When a (11-20)-oriented surface of Hf4GaSnN2 in P-6m2 (6.4 Å thick film) is calculated with WC, the E_vac − EF is 3.26 eV.